Calculated properties

1. PuLi$_{2}$AsN (I4/mcm): r²SCAN shifted to the HSE06 gap refractive index in the long-wavelength limit 3.63, clamped-ion dielectric permittivity ε(∞) 13.1, 589 nm refractive index 3.15, long-wavelength birefringence 0.511, birefringence at a wavelength of 589 nm 0.604, photon energy at which the direct absorption coefficient reaches 1 μm⁻¹ 0.77 eV
2. Fe$_{4}$OF$_{7}$ (Cmc2$_{1}$): r²SCAN+U shifted to the HSE06 gap refractive index in the long-wavelength limit 1.69, clamped-ion dielectric permittivity ε(∞) 2.86, 589 nm refractive index 1.77, long-wavelength birefringence 0.182, birefringence at a wavelength of 589 nm 0.248, photon energy at which the direct absorption coefficient reaches 1 μm⁻¹ 2.22 eV
3. K3Li(SeO3)2 (P-3m1): r²SCAN shifted to the HSE06 gap refractive index in the long-wavelength limit 1.68, clamped-ion dielectric permittivity ε(∞) 2.83, 589 nm refractive index 1.71, long-wavelength birefringence 0.115, birefringence at a wavelength of 589 nm 0.124, Abbe number 40
4. Cs6TiS4 (P63mc): r²SCAN+rVV10 shifted to the HSE06 gap refractive index in the long-wavelength limit 2.61, clamped-ion dielectric permittivity ε(∞) 6.83, 589 nm refractive index 1.85, long-wavelength birefringence 0.349, birefringence at a wavelength of 589 nm 0.462, photon energy at which the direct absorption coefficient reaches 1 μm⁻¹ 0.74 eV
5. rutile FeF2 (P42/mnm): r²SCAN+U shifted to the HSE06 gap refractive index in the long-wavelength limit 1.55, clamped-ion dielectric permittivity ε(∞) 2.39, 589 nm refractive index 1.56, long-wavelength birefringence 0.004, birefringence at a wavelength of 589 nm 0.004, Abbe number 57; vs experiment: refractive index = 1.514 (at 589 nm, middle principal value)
6. CoFeF6 (P-1): r²SCAN+U shifted to the HSE06 gap refractive index in the long-wavelength limit 1.64, clamped-ion dielectric permittivity ε(∞) 2.68, 589 nm refractive index 1.67, long-wavelength birefringence 0.035, birefringence at a wavelength of 589 nm 0.042, Abbe number 23
7. CsCmS$_{4}$ (P4/nbm): r²SCAN+rVV10 shifted to the HSE06 gap refractive index in the long-wavelength limit 2.37, clamped-ion dielectric permittivity ε(∞) 5.62, 589 nm refractive index 2.52, long-wavelength birefringence 0.294, birefringence at a wavelength of 589 nm 0.363, photon energy at which the direct absorption coefficient reaches 1 μm⁻¹ 2.82 eV
8. Rb2MoS3 (P-1, triclinic): r²SCAN+rVV10 shifted to the HSE06 gap refractive index in the long-wavelength limit 2.25, clamped-ion dielectric permittivity ε(∞) 5.07, 589 nm refractive index 2.39, long-wavelength birefringence 0.302, birefringence at a wavelength of 589 nm 1.034, photon energy at which the direct absorption coefficient reaches 1 μm⁻¹ 1.46 eV
9. Mg3NiCl8 (R-3m): r²SCAN+U+rVV10 shifted to the HSE06 gap refractive index in the long-wavelength limit 1.74, clamped-ion dielectric permittivity ε(∞) 3.04, 589 nm refractive index 1.77, long-wavelength birefringence 0.034, birefringence at a wavelength of 589 nm 0.037, Abbe number 45
10. MoCoRbCl$_{6}$ (C2): r²SCAN+U+rVV10 shifted to the HSE06 gap refractive index in the long-wavelength limit 1.78, clamped-ion dielectric permittivity ε(∞) 3.16, 589 nm refractive index 1.82, long-wavelength birefringence 0.032, birefringence at a wavelength of 589 nm 0.039, Abbe number 27
11. HfCuNS (R-3m): r²SCAN shifted to the HSE06 gap refractive index in the long-wavelength limit 2.80, clamped-ion dielectric permittivity ε(∞) 7.82, 589 nm refractive index 2.96, long-wavelength birefringence 0.155, birefringence at a wavelength of 589 nm 0.188, photon energy at which the direct absorption coefficient reaches 1 μm⁻¹ 3.45 eV
12. PbAcO2Cl (I4mm): r²SCAN+rVV10 shifted to the HSE06 gap refractive index in the long-wavelength limit 2.08, clamped-ion dielectric permittivity ε(∞) 4.34, 589 nm refractive index 2.14, long-wavelength birefringence 0.033, birefringence at a wavelength of 589 nm 0.029, Abbe number 25
13. SrPtP2O7 (Imma): r²SCAN shifted to the HSE06 gap refractive index in the long-wavelength limit 1.81, clamped-ion dielectric permittivity ε(∞) 3.27, 589 nm refractive index 1.85, long-wavelength birefringence 0.124, birefringence at a wavelength of 589 nm 0.167, photon energy at which the direct absorption coefficient reaches 1 μm⁻¹ 4.40 eV
14. C$_{8}$H$_{20}$N$_{4}$P$_{2}$S$_{2}$ (P2$_{1}$/c): r²SCAN+rVV10 shifted to the HSE06 gap refractive index in the long-wavelength limit 1.77, clamped-ion dielectric permittivity ε(∞) 3.14, 589 nm refractive index 1.83, long-wavelength birefringence 0.250, birefringence at a wavelength of 589 nm 0.322, Abbe number 16
15. HfNa$_{2}$Cl$_{6}$ (R-3): r²SCAN+rVV10 shifted to the HSE06 gap refractive index in the long-wavelength limit 1.74, clamped-ion dielectric permittivity ε(∞) 3.03, 589 nm refractive index 1.77, long-wavelength birefringence 0.012, birefringence at a wavelength of 589 nm 0.012, Abbe number 33
16. TiMn$_{3}$O$_{8}$ (R-3m): r²SCAN+U+rVV10 shifted to the HSE06 gap refractive index in the long-wavelength limit 2.43, clamped-ion dielectric permittivity ε(∞) 5.89, 589 nm refractive index 2.57, long-wavelength birefringence 0.516, birefringence at a wavelength of 589 nm 0.600, Abbe number 13
17. Ta$_{2}$BaK$_{2}$O$_{7}$ (I4/mmm): r²SCAN shifted to the HSE06 gap refractive index in the long-wavelength limit 1.96, clamped-ion dielectric permittivity ε(∞) 3.86, 589 nm refractive index 2.01, long-wavelength birefringence 0.043, birefringence at a wavelength of 589 nm 0.042, Abbe number 31
18. C$_{7}$H$_{4}$FO$_{5}$PZn$_{2}$ (P2$_{1}$/c): r²SCAN+rVV10 shifted to the HSE06 gap refractive index in the long-wavelength limit 1.74, clamped-ion dielectric permittivity ε(∞) 3.03, 589 nm refractive index 1.78, long-wavelength birefringence 0.297, birefringence at a wavelength of 589 nm 0.343, Abbe number 24
19. CuY$_{2}$Ge$_{4}$O$_{12}$ (P-1): r²SCAN shifted to the HSE06 gap refractive index in the long-wavelength limit 1.74, clamped-ion dielectric permittivity ε(∞) 3.01, 589 nm refractive index 1.75, long-wavelength birefringence 0.066, birefringence at a wavelength of 589 nm 0.070, Abbe number 56
20. RhAc$_{2}$CaO$_{6}$ (P2$_{1}$/c): r²SCAN shifted to the HSE06 gap refractive index in the long-wavelength limit 2.39, clamped-ion dielectric permittivity ε(∞) 5.69, 589 nm refractive index 1.21, long-wavelength birefringence 0.171, birefringence at a wavelength of 589 nm 0.259, photon energy at which the direct absorption coefficient reaches 1 μm⁻¹ 1.70 eV
21. Fe$_{3}$AmB$_{4}$O$_{12}$ (C2): r²SCAN+U shifted to the HSE06 gap refractive index in the long-wavelength limit 1.89, clamped-ion dielectric permittivity ε(∞) 3.57, 589 nm refractive index 1.93, long-wavelength birefringence 0.069, birefringence at a wavelength of 589 nm 0.069, Abbe number 30
22. SrCe2Se2F4 (I4/mmm): r²SCAN shifted to the HSE06 gap refractive index in the long-wavelength limit 2.13, clamped-ion dielectric permittivity ε(∞) 4.55, 589 nm refractive index 2.31, long-wavelength birefringence 0.181, birefringence at a wavelength of 589 nm 0.430, photon energy at which the direct absorption coefficient reaches 1 μm⁻¹ 2.17 eV
23. CaBaS$_{2}$ (P6$_{3}$/mmc): r²SCAN+rVV10 shifted to the HSE06 gap refractive index in the long-wavelength limit 2.15, clamped-ion dielectric permittivity ε(∞) 4.64, 589 nm refractive index 2.25, long-wavelength birefringence 0.046, birefringence at a wavelength of 589 nm 0.068, Abbe number 17
24. Na4CaU3N8 (R-3m): r²SCAN shifted to the HSE06 gap with spin–orbit coupling refractive index in the long-wavelength limit 2.53, clamped-ion dielectric permittivity ε(∞) 6.40, 589 nm refractive index 2.79, long-wavelength birefringence 0.506, birefringence at a wavelength of 589 nm 0.683, photon energy at which the direct absorption coefficient reaches 1 μm⁻¹ 2.31 eV